Formula  Symmetry  Case  Functional  Remark  Result
pseudomorphic Al0.25Ga0.75As/GaAs(001)  -  Al atom (bonded to 1 Ga at 2.41 Å and 3 As at 2.46 Å; bonded to the added Ga; 3.5 Å into the Al0.25Ga0.75As from the interface) at Ga on As's site (charge -1; spin moment 1 μB; 4.9 Å into the Al0.25Ga0.75As from the interface) in a stack  HSE06 hybrid DFT  one small model of the interface; the alloy is an ordered stand-in; not converged with the cell's size  intrinsic-atomic-orbital (IAO) charge of Al (ground state) 0.21 e
gas-phase reaction ReMe(CO)5 → Re(CO)5 + Me  -  -  a collision-limit estimate on ωB97M-V//PBE0-D3(BJ)  not checked against measurements  log10 of an upper bound on the high-pressure rate constant in s⁻¹ (200 °C) -8.7; log10 of an upper bound on the high-pressure rate constant in s⁻¹ (300 °C) -4.0; log10 of an upper bound on the high-pressure rate constant in s⁻¹ (400 °C) -0.8
vanadium aluminum carbide (V2AlC)  P6_3/mmc  vacancy-mediated migration of Bi, Al-site substitutional–vacancy pair, vacancy also on the Al site  PBEsol on r²SCAN geometries  not checked against measurements; activation energies built on it missed their lab check  migration barrier (within the (001) plane) 0.89 eV; top of the highest hop in which the guest moves (above the lowest guest-vacancy pair) 0.48 eV
Ru/Re(0001) (single adatom, B step, triangular microfacet)  -  -  RPBE  the same calculation in r2SCAN+rVV10 missed its lab check on metal adatoms  adsorption energy at the step's foot, from the free atom (negative if bound) -5.791 eV
Si2N2O  Cmc21  Al on Si's site next to B on Si's site, charge -1, spin 1/2, about C1 symmetry, nucleus: N with 1 B at 1.62 Å, 1 Si at 1.77 Å and 1 Al at 1.90 Å, with the most spin  DD-PBE0 on HSE06 geometries  -  isotropic ¹⁴N hyperfine coupling a 30.1 MHz; axial ¹⁴N hyperfine coupling b (A∥ = a + 2b) 40.0 MHz; quadrupole coupling eQVzz/h of ¹⁴N 5.00 MHz; net spin on the atom (in its Voronoi cell) 0.859 electrons
CuCl(110)  -  reaction Cu(CH3COO)* → Cu vacancy + Cu(CH3COO)(g) at a top Cu atom (originally bonded to 3 Cl), surface area of 1.60 nm² per cell  HSE06-D3(BJ)//r²SCAN+rVV10  not checked against measurements; the whole slab distorted, so it may not be the real surface  desorption energy of the etch product 2.94 eV
pyridine adsorbed on Pt(111), with a quarter layer of O in fcc hollows (2×2)  -  coverage 0.94 per nm², intact  rev-vdW-DF2  not checked against measurements; at best metastable, as a reacted form is lower in r2SCAN+rVV10  adsorption energy (negative if bound) -1.26 eV
reaction Rh(acac)(cod)* + O* → Rh(CH3C(O)CHC(CH2)O)(cod)* + OH* on Rh(100)  -  acac: acetylacetonate, cod: 1,5-cyclooctadiene  rev-vdW-DF2  -  C-H distance in the transition state (breaking bond) 1.37 Å; H-O distance in the transition state (forming bond) 1.35 Å; magnitude of the transition state's imaginary frequency (rigid slab) 1527 cm-1; net Bader charge on the adsorbate in the transition state -1.01 e; zero-point correction to the forward barrier -0.13 eV
gas-phase dissociative ionization e⁻ + Co(EtCp)(OH) → Co(EtCp)⁺ + OH + 2 e⁻  -  -  ωB97M-V//ωB97X-D3(BJ)  not checked against measurements  thermochemical threshold energy at 0 K 10.74 eV
subsurface interstitial H under the Mo(111) surface  -  the most weakly bound atom of an adsorbed layer of 15.5 H atoms/nm² (8 per cell), with the others left on the surface, most stable site 2.15 to 4.3 Å deep  rev-vdW-DF2  -  largest displacement of a host atom (in the cell, from all its H atoms together) 0.26 Å; strain energy of the host lattice (in the cell, from all its H atoms together) 0.71 eV
initially clean amorphous HfO2 in which O is replaced by 2 Cl, 0.8 per square nanometre  -  recoil ejection of Cl from the surface, Cl sitting 0.44 Å below the top atom, 2-fold coordinated to substrate Hf, kicked straight out along the normal, lateral cell area 1.19 nm², 0 K  r2SCAN meta-GGA  a learned potential made the glass  mean length of its Cl-Hf bonds to the surface (before the kick) 2.60 Å; Bader charge of the kicked Cl (before the kick) -0.68 e; mean Bader charge of the Hf bonded to it (before the kick) 2.59 e
intermediate formed when TaH2Br3 undergoes gas-phase ligand exchange with AlH3 to yield TaH3Br2 and AlH2Br  -  singlet state, old and new bonds both present  ωB97X-D3(BJ)  -  entropy at 298 K and 1 bar relative to the separated reactants -143.5 J/(mol K); Ta-Al distance (additional bond between the two reactants) 2.96 Å; Ta-Al Mayer bond order (additional bond between the two reactants) 0.30; total Hirshfeld charge on the first reactant's atoms 0.08 e
H3PO4 attack on a Ti(OH)F2-OTi(OH)3 cluster representing TiO2 with Ti–O bond rupture in aqueous medium  -  explicit solvation by 3 further H2O, 1 mol dm⁻³ etchant, mechanism in which the metal first coordinates the new ligand  ωB97M-V/C-PCM//B3LYP-D4  this method missed its lab check; the change with temperature is unreliable; the metal has fewer neighbors than in many solids, so may react far more easily than its film; the metal may hold too few waters; ωB97M-V's barriers on metals are below measured ones; forms with a further bridge, which can be much lower, were left out  log10 of the Eyring rate per bond in s⁻¹ (80 °C, 1 mol/L of etchant) 1.9; log10 of the Eyring rate per bond in s⁻¹ (160 °C, 1 mol/L of etchant) 3.9
silanol-terminated SiO2 (α-cristobalite, (101) face) with 4.9 single ≡Si–OH sites per nm²  -  C atom (in C2H6AlO; bonded to 3 H and Al) of the adsorbed product of the step O-AlMe2* + N2O → O-AlMe(OMe)* + N2 (earlier: AlMe3 monomer binds at O-H and loses Me as CH4), adsorbate coverage of 0.61 per nm²  PBEsol ΔSCF on r²SCAN+rVV10 geometries  not checked against measurements; the product may have lower forms  core-level C 1s binding-energy shift (relative to C bonded to 3 H and Al in gaseous AlMe3) -0.36 eV
acidic Al–O hydrolysis (cluster: Al(OH)F(H2O)-OAl(OH)2(H2O), model for: Al2O3, etchant: aq. H3O⁺)  -  hydrolysis reaction, 3 additional explicit waters, etchant concentration 1 mol/L  r²SCAN-D4/SMD//B3LYP-D4  this method missed its lab check; includes the metal's uptake of water; the metal may hold too few waters; forms with a further bridge, which can be much lower, were left out  Gibbs energy of the product complex relative to the separated reactants (25 °C) -45.3 kJ/mol
bare amorphous InGaZnO4  -  one impact of a neutral 25 eV Cl atom, incident along the normal, on a line that passes 0.86 Å from O 2.0 Å below the top and 1.02 Å from Zn 2.0 Å below the top, slab at 0 K, depths below the host's highest atom, negative above it  r²SCAN molecular dynamics  one trajectory, not a mean; a learned potential made the glass  kinetic energy of the projectile (at 32.7 fs) 4.16 eV; kinetic energy of the projectile (at 49.4 fs) 2.05 eV; kinetic energy of the projectile (at 101.9 fs) 0.49 eV; kinetic energy of the projectile (at 143.1 fs) 0.29 eV; kinetic energy of the projectile (at 185.1 fs) 0.27 eV; kinetic energy of the projectile (at 269.7 fs) 0.27 eV
hydrogen-terminated Si(001)-2×1 surface  -  reaction Si(SiH3)4(g) + H* → Si(SiH3)3* + SiH4(g) (exchange with a surface group; the two bonds swap partners) at a surface Si atom, in-plane supercell area of 2.36 nm²  transition-state theory on HSE06-D3(BJ)//r²SCAN+rVV10 with a ωB97M-V cluster correction  not checked against measurements  log10 of the rate constant of crossing the barrier in s⁻¹ (from the adsorbed state, 400 °C) -8.6; log10 of the rate constant of crossing the barrier in s⁻¹ (from the adsorbed state, 600 °C) -3.8; log10 of the rate constant of crossing the barrier in s⁻¹ (from the adsorbed state, 800 °C) -0.8; log10 of the rate constant of crossing the barrier in s⁻¹ (from the adsorbed state, 1000 °C) 1.2
parallel two-layer GaSe with the top layer sliding from BccB to CaaC over an AbbA bottom layer  -  anion sites in capitals, lowest plane first, at a biaxial strain of +2%  r²SCAN+rVV10  not checked against measurements; the shear stress is rough  peak interlayer shear stress 280 MPa
hydroxylated α-Al2O3(0001) surface bearing 15.3 bridging OH per nm²  -  reaction O-H* + (O)2Si(OEt)2* → (O)3Si(OEt)* + EtOH (later ligand exchange; following O-H* + Si(OEt)4 → O-Si(OEt)3* + EtOH and then O-H* + O-Si(OEt)3* → (O)2Si(OEt)2* + EtOH; the grafted Si is bonded to two O of the surface), in-plane supercell area of 1.37 nm²  rev-vdW-DF2//r²SCAN+rVV10  not checked against measurements  reaction energy (to the separated products) 0.97 eV; reaction energy (to the separated products, at the best site found) 0.90 eV; reaction energy (to the adsorbed products, before desorption) 0.53 eV; desorption energy of the gaseous product 0.44 eV
Co(CH2CHCH2)(CO)3* → Co(CH2CHCH)(CO)3* + H* on Co-precovered, Si-terminated CoSi2(111) (6.1 Co/nm²)  -  in-plane cell area 1.49 nm²  optB88-vdW//rev-vdW-DF2  the same calculation in rev-vdW-DF2 missed its lab check on clean surfaces' barriers; further bonds break past the saddle  energy of the transition state relative to the gas-phase reactant -1.43 eV
indium phosphide (InP)  F-43m  periodically ordered alloy containing 1 B_In per 8 In lattice sites, charge-neutral In7BP8 cell with F-43m symmetry, sheared on the (111) plane in the [11-2] direction, remaining stresses relaxed to zero  r2SCAN meta-GGA  -  strain normal to the plane (at 21% shear strain) -0.3 %; strain normal to the plane (at 24.5% shear strain) -0.5 %; strain normal to the plane (at 28% shear strain) -0.8 %; strain normal to the plane (at 29.8% shear strain) -0.9 %
amorphous Ga2O3  -  O atom (bonded to 3 Ga at 1.85 to 2.03 Å), defect-free, melt-quenched sample 6  r2SCAN meta-GGA  such values missed their lab check; a learned potential made the glass  quadrupole coupling C_Q of ¹⁷O 3.84 MHz; field-gradient asymmetry η 0.74
cubic yttrium oxide  -  Y-site vacancy (VY), Y sublattice position coordinated by 6 O atoms, mean separation 2.28 Å, total spin magnetization 0 μB (charge state -1), 1 μB (charge state -2), metastable state of the -2 defect  r2SCAN meta-GGA  one charge is never the lowest (negative U); this method missed its lab check  transition level above valence band (-1/-2) 0.94 eV; transition level below conduction band (-1/-2) 3.73 eV
luzonite Ga3AlAs4  -  interstitial Ag (Ag_i), alloy with ordered site occupancies  r²SCAN with HSE06 band edges  a lower state may be missing; the guest may have taken a host atom's site  lowest stable charge -1 e